* ScBa2NbO6 in P4/mmm, +3% biaxial strain in the (001) plane: GGA-PBE cell volume per atom 14.9 A^3/atom